Simulation summary

According to GGA-PBEsol, InCu3Ag2 [Cm, No. 8] has a density of states within about 0.2 eV of the Fermi level of 0.307 states/eV per atom.

At the GGA-PBEsol level, Y2CaO4 [Cmcm, No. 63] shows a formation energy of -3.45 eV per atom.

At the r2SCAN meta-GGA level, a neutral Sb-on-In antisite in InSb2O4Br [P4/mmm] (32-atom cell) shows a theoretical widest gap near the Fermi level of 1.362 eV and a theoretical gap between filled and empty levels of 1.362 eV.

According to GGA-PBEsol, a lead dopant on an aluminum site in AlAg2BO4 [I-4, No. 82] (1 in 4) (remark: doubtful: the moment doesn't fit the electron count, so bands are partly filled on this k-mesh) has a theoretical widest gap near the Fermi level of 1.057 eV and a theoretical gap between filled and empty levels of 0.000 eV.

At the DFT-LDA level, a lithium dopant on a cobalt site in CoTiSi [P-62m, No. 189] (1 in 9) (remark: doubtful: it includes the strain energy of another functional's geometry) shows a substitution energy of 1.36 eV.

According to PBEsol+SOC, Zr2BTe [P63/mmc, No. 194] has a density of states within about 0.4 eV of the Fermi level of 0.453 states/eV per atom.

According to r2SCAN meta-GGA, ordered Ba0.0625Sr0.9375 [P4/mmm, No. 123] has a lattice constant a of 6.163 Å and a lattice constant c of 24.16 Å.

At the HISS level, the CdPb3SSe3(010) surface [Cm, No. 8] (8.4 Å film) shows a theoretical band gap of 2.34 eV.

At the GGA-PBEsol level, a neutral Ni-on-Mn antisite (next to 4 Mn, 4 Ni and 4 Pt) in Mn3Fe3Pt2Ni4 [P2/m] (36-atom cell) shows a mean outward shift of the defect site's first shell of neighbours of -0.012 Å and a largest shift of a host atom of 0.064 Å.

At the vdW-DF3-opt1 level, a (100) slab of AlPt2MgCa (about 10 Å thick, with Ga for the outermost Al) (remark: doubtful) shows a density of states within about 0.2 eV of the Fermi level of 0.396 states/eV per atom.

At the vdW-DF-cx level, In3Pd2 [P-3m1, No. 164] shows a density of states within about 0.4 eV of the Fermi level of 0.280 states/eV per atom.

At the GGA-PBEsol level, the Bi2CaF8(100) surface [I4/mmm, No. 139] (8.4 Å film) shows an electron affinity of 3.99 eV.

At the r2SCAN meta-GGA level, the (110) surface plane of titanium monoboride (TiB) [Pnma, No. 62] (8.1 Å film) shows a surface energy of 3.27 J/m².

According to GGA-PBEsol, VZr3N [C2/m, No. 12] has a formation energy of -0.69 eV per atom.

According to GGA-PBEsol, the laurionite-type SrHOI(110) surface (9.2 Å film) has a theoretical smallest direct gap of 3.550 eV.

According to r2SCAN-L, aluminum monosulfide (AlS) [Fm-3m, No. 225] has a density of states within about 0.4 eV of the Fermi level of 0.376 states/eV per atom.

At the GGA-PBEsol level, Rh5TiAs [P4/mmm, No. 123] shows a density of states within about 0.4 eV of the Fermi level of 0.810 states/eV per atom.

At the r2SCAN meta-GGA level, the (100) surface of Sr2CuCrO3S [P4/nmm] (9.7 Å film) shows an ionization potential of 3.19 eV.

According to GGA-PBEsol, the Pb3S2I2(110) surface [C2/m, No. 12] (12.3 Å film) has a surface energy of 0.25 J/m².

According to GGA-PBEsol, a neutral native scandium interstitial in SnFe2ScO6 [R3, No. 146] (40-atom cell, from the pure elements) has a formation energy of -1.28 eV.

At the GGA-PBEsol level, a bismuth dopant on a molybdenum site (site 2 of 2) in Mo2Zn3O9 [P21/m, No. 11] (1 in 4) shows a net spin moment of the cell of 0.999 μB and a largest spin moment on one atom of 0.189 μB.

At the r2SCAN+D3(BJ) level, a neutral sulfur vacancy (site 1 of 7) in ordered MoS1.75Te0.25 [P3m1, No. 156] (36-atom cell, from the pure elements) shows a formation energy of 3.47 eV.

According to r2SCAN meta-GGA, ZnRhRuTi [P4mm, No. 99] has a formation energy of -0.64 eV per atom.

According to HSE06 hybrid DFT, half-Heusler IrHfAs has a theoretical band gap of 0.28 eV.

According to MACE-MPA-0+D3(BJ) (machine-learned potential), a selenium dopant on a sulfur site (site 1 of 3) in Sn2K2S5 [C2/c, No. 15] (1 in 20) has a substitution energy of 0.18 eV.

According to HSE06 hybrid DFT, the (11-20) surface of KRhSe2 [R-3m] (5.8 Å film) has a theoretical band gap of 0.00 eV.

At the r2SCAN meta-GGA level, a neutral aluminum-on-magnesium antisite defect (site 2 of 2) in AlPd12Mg3 [P4/mmm, No. 123] (32-atom cell) shows a mean outward shift of the defect site's first shell of neighbours of -0.032 Å and a largest shift of a host atom of 0.056 Å.

According to HSE06 hybrid DFT, the SnAuScS2Se(010) surface [Cmcm, No. 63] (21.0 Å film) has an ionization potential of 5.08 eV.

At the r2SCAN meta-GGA level, a neutral native arsenic interstitial in Pd5LaCaAs2 [P4/mmm, No. 123] (36-atom cell) shows a largest shift of a host atom of 1.290 Å.

According to r2SCAN meta-GGA, Li substituting for Ti in TiS [P63/mmc] (1 in 18) has a density of states within about 0.4 eV of the Fermi level of 0.657 states/eV per atom.

According to r2SCAN+SOC, a zinc dopant on a tin site (next to 6 Pd and 3 Pt) in SnPtPd [P-62m, No. 189] (1 in 9) has a density of states within about 0.4 eV of the Fermi level of 0.333 states/eV per atom.

At the r2SCAN meta-GGA level, Al4Ga2Ba [Cmmm, No. 65] shows a lattice constant a of 4.489 Å, a lattice constant b of 14.84 Å, a lattice constant c of 4.442 Å, a density of 4.320 g/cm³, a mean distance to the nearest neighbour of 2.759 Å and a shortest distance between two atoms of 2.636 Å.